First-principles data

At the optB88-vdW//rev-vdW-DF2 level, the surface reaction HCOOH* + Cl* ⟶ HCOO* + HCl* on the Mo(321) slab (remark: not checked against measurements) shows a reaction energy with each species adsorbed separately of 1.32 eV. At the ωB97M-V//ωB97X-D3(BJ) level, the gas-phase dissociation YCl2(NHMe)⁺ → YCl2 + NHMe⁺ (rearranged) (remark: not checked against measurements) shows a dissociation energy at 0 K of 1.65 eV.